Simulation summary

Crystal & Symmetry & System & Method & Result & observed \\
\hline
SrCa₂Cr₃Ni₃P₆ & F222, #22 & - & MACE-MPA-0 (machine-learned potential) & Voigt–Reuss–Hill shear modulus 28.67 GPa; Young's modulus (Voigt–Reuss–Hill average) 74.64 GPa; maximum phonon frequency at Γ (simulation cell) 298.0 cm-1; excess enthalpy over a mechanical mixture of I4̄m2 SrCrNiP₂ and I4̄m2 CaCrNiP₂ 10.22 meV per atom; ν_VRH 0.302; isotropic aggregate VP 4.698 km s⁻¹ & - \\
PbN₃Br & Pnma, #62 & C atom occupying a N lattice site (site 3 of 3), sublattice concentration 1/24 & DFT (LDA) & net spin magnetic moment per cell 1 μ_B; maximum local spin moment 0.321 μ_B & - \\
HfZrAl4 & F-43m & Nb substituting for Zr, 1 in 4 & DFT-r2SCAN & unit-cell edge length a 7.433 Å; mean dopant-site bond length (CN = 16) 3.101 Å; volumetric strain based on volume per atom -1.379 % & - \\
Ca2SnTe3 & P-3m1 & - & LAK & calculated minimum vertical band gap 1.742 eV & - \\
AlGeO3 & P-31m & - & MS-PBEl & hole eff. mass (directional harmonic avg.) 0.675 m₀ & - \\
Mg₂La₃In₄ & C2/m, #12 & - & DFT-PBEsol & volume 27.4 Å³/atom & - \\
Lu2Au2In & P4/mbm & (100) surface, 11.6 Å film & DFT-PBEsol & vacuum work function 3.71 eV & - \\
BaZrO₃ & I4/mcm, #140 & Li atom occupying a Zr lattice site, sublattice concentration 1/6 & DFT-HSE06 & calculated largest spacing between adjacent energy levels near the Fermi level 3.703 eV; calculated occupied-unoccupied gap 0.000 eV; net spin magnetic moment per cell 3 μ_B; maximum local spin moment 0.451 μ_B & undoped BaZrO3 (cubic perovskite, Pm-3m): band gap 5.33 eV \\